DFT results

GGA-PBE run on LaSnAlTiO₆ [F4̄3m], +1% uniaxial strain along [111] (remark: doubtful: the cell's symmetry or starting geometry may have kept it from a lower structure) finished: CBM effective mass = 1.46 m0
GGA-PBE run on BaSrZr₂O₆ [P4/mmm], at 4 GPa finished: CBM effective mass = 0.50 m0
GGA-PBE run on GeSc2S4 [I-4m2] finished: CBM effective mass = 0.43 m0
PBE+D3 run on demicheleite-(Br) (bismuth thiobromide) finished: CBM effective mass = 0.39 m0
r²SCAN run on CsRbSnBrI5 [Imm2] finished: CBM effective mass = 0.26 m0
GGA-PBEsol run on AlB₃N₂P₂ [P3m1] finished: CBM effective mass = 0.41 m0
DFT-LDA run on ordered GaSe₀.₂₅S₀.₇₅ [P3m1], +1.5% biaxial strain in the (0001) plane finished: CBM effective mass = 0.14 m0
GGA-PBE run on NaLaZr₂O₆ [I4̄2m], +3% biaxial strain in the (001) plane (remark: doubtful) finished: CBM effective mass = 1.70 m0
DFT-LDA run on WMo3S8 [P-6m2] finished: CBM effective mass = 0.61 m0
GFN1-xTB (tight binding) run on boron nitride [P6̄m2], +3% biaxial strain in the (0001) plane (remark: doubtful) finished: CBM effective mass = 1.57 m0
GGA-PBEsol run on Li2BiSbO6 [R3], +1.6% biaxial strain in the (0001) plane, other dimensions held finished: CBM effective mass = 0.43 m0
PBE+D3(BJ) run on In2GaAlO6 [Cm] finished: CBM effective mass = 0.22 m0
DFT-LDA run on LiScZr2O6 [C2/m] finished: CBM effective mass = 2.32 m0
GGA-PBE run on lutetium orthotantalate [P2/c], +1.5% uniaxial strain along [100], other dimensions held (remark: doubtful) finished: CBM effective mass = 1.63 m0
GGA-PBEsol run on cubic zirconium(IV) oxide, at 10 GPa finished: CBM effective mass = 0.72 m0
GGA-PBE run on MgCdZn₂O₄ [Pm] finished: CBM effective mass = 0.16 m0
GGA-PBE run on SrPbTiSnO6 [R3m], +1.5% uniaxial strain along [0001], other dimensions held finished: CBM effective mass = 0.46 m0
GGA-PBE run on ordered Sc₀.₈In₀.₂N [C2/m] finished: CBM effective mass = 0.41 m0
DFT-LDA run on Pb3ZrHf2O9 [Pm] finished: CBM effective mass = 0.31 m0
DFT-LDA run on NaTaSO2 [P4/mmm] finished: CBM effective mass = 0.26 m0
GGA-PBE run on Sc3AlN4 [C2/m] (remark: doubtful: the gap is so narrow that the bands may be inverted) finished: CBM effective mass = 0.27 m0
GGA-PBEsol run on wurtzite magnesium telluride [P6₃mc], -3% biaxial strain in the (10-10) plane finished: CBM effective mass = 0.17 m0
GGA-PBEsol run on Sr₂ZrTiO₆ [Amm2], started as Amm2 finished: CBM effective mass = 2.31 m0
r²SCAN run on SnBrI, 2D sheet finished: CBM effective mass = 0.31 m0